First-principles data

Task: estimate the TASK result for TiSiO4 (P21/c) (on the lattice of SnSiO4) (remark: doubtful).
Answer: electron band mass 1.53 mₑ

Task: estimate the PBE+D3(BJ) result for MoAsF (R3m).
Answer: electron band mass 0.85 mₑ

Q: What does DFT (LDA) give for a 2D slab of tin diselenide (SnSe2)?
A: The electron band mass is 0.31 mₑ.

Task: estimate the DFT-PBE result for CdPbTe2 (P3m1).
Answer: electron band mass 0.33 mₑ

Q: What does DFT-PBEsol give for CdHg2Te3 (C2) (-0.75% uniaxial strain along [100]) (remark: doubtful)?
A: The electron band mass is 0.27 mₑ.

Task: estimate the DFT-r2SCAN result for Al2 Bi1 La1 O6 (I-42m) (+1.5% uniaxial strain along [100], other dimensions held).
Answer: electron band mass 0.32 mₑ

Q: What does DFT-PBEsol give for Cu1 In1 O8 W2 (C2/c) (+6.75% shear strain between [001] and [010]) (remark: doubtful)?
A: The electron band mass is 1.05 mₑ.

Task: estimate the DFT-PBE result for Hf2 O8 Si1 Zr1 (Pmm2).
Answer: electron band mass 0.40 mₑ

Q: What does GFN1-xTB (tight binding) give for anatase TiO2 (I41/amd) (+2.4% biaxial strain in the (001) plane, other dimensions held) (remark: doubtful)?
A: The electron band mass is 1.19 mₑ.
In the lab, unstrained TiO2 (anatase, I41/amd) shows an electron mass of 1 m_e (smallest effective mass, slightly oxygen-deficient).

Task: estimate the DFT-PBE result for Ge6SSe2Te3 (C2) (remark: doubtful: the gap is so narrow that the bands may be inverted).
Answer: electron band mass 0.16 mₑ

Q: What does r²SCAN+rVV10 give for InGaO3 II (+1.5% uniaxial strain along [0001])?
A: The electron band mass is 0.21 mₑ.

Task: estimate the GFN1-xTB (tight binding) result for ordered Sn0.1Si0.4Ge0.5 (Cm) (remark: doubtful).
Answer: electron band mass 0.34 mₑ

Q: What does WC give for Al1 Ga3 In2 N6 (Cm) (+1.5% uniaxial strain along [100])?
A: The electron band mass is 0.12 mₑ.

Q: What does RPBE give for Lu1 S4 V1 (I41/amd) (-1% uniaxial strain along [110])?
A: The electron band mass is 0.53 mₑ.

Task: estimate the DFT-PBEsol result for Cd1 Hg5 S6 (P1).
Answer: electron band mass 0.56 mₑ

Task: estimate the DFT-PBE result for ordered Na3.5Li0.5B2O5 (P1) (+2% biaxial strain in the (001) plane, other dimensions held).
Answer: electron band mass 0.54 mₑ

Q: What does DFT-PBE give for barium fluorosilicate (BaSiF6) (P2/m)?
A: The electron band mass is 0.58 mₑ.

Q: What does DFT (LDA) give for scandium aluminate (ScAlO3) (R32)?
A: The electron band mass is 1.78 mₑ.

Task: estimate the DFT-r2SCAN result for Ge2 In1 Nb1 O6 (P4/mmm).
Answer: electron band mass 0.28 mₑ

Q: What does PBE+U give for Al1 Cu2 O4 Sc1 (C2/m)?
A: The electron band mass is 0.57 mₑ.

Q: What does DFT-PBEsol give for Ge1 In1 O7 Sc1 Si1 (P1) (+2.4% biaxial strain in the (001) plane, other dimensions held)?
A: The electron band mass is 0.42 mₑ.

Q: What does DFT-r2SCAN give for ordered InTe0.25Se0.5S0.25 (R3m) (-2.25% biaxial strain in the (0001) plane)?
A: The electron band mass is 0.12 mₑ.

Task: estimate the DFT-PBEsol result for Al1 In1 O3 (R-3c).
Answer: electron band mass 0.28 mₑ

Task: estimate the DFT-PBEsol result for HgTe (P3221) (+2% biaxial strain in the (0001) plane, other dimensions held).
Answer: electron band mass 0.41 mₑ
As measured, unstrained HgTe (phase not stated) has an electron mass of 0.03 m_e (bulk, approximate value).

Task: estimate the DFT-PBE result for LaLuAl2O6 (R32).
Answer: electron band mass 1.69 mₑ

Task: estimate the DFT (LDA) result for InGaAlP3 (Imm2).
Answer: electron band mass 0.15 mₑ

Q: What does PBE+D3(BJ) give for Al1 Br2 Cl2 Cu1 (Cm)?
A: The electron band mass is 0.40 mₑ.

Task: estimate the DFT-PBE result for Cu1 F3 Sr1 (P2/m).
Answer: electron band mass 0.96 mₑ

Task: estimate the DFT-PBEsol result for Al3 Ga2 N1 P4 (Cm) (remark: doubtful).
Answer: electron band mass 0.48 mₑ

Task: estimate the LDA (VWN) result for Be2 I1 P1 (P3m1).
Answer: electron band mass 0.48 mₑ

Q: What does PBE+D3(BJ) give for ordered GaSe0.5S0.5 (P3m1) (+2% uniaxial strain along [11-20])?
A: The electron band mass is 0.16 mₑ.

Q: What does DFT-PBE give for ordered Ge0.3Si0.7 (Cm) (+1% biaxial strain in the (100) plane)?
A: The electron band mass is 0.27 mₑ.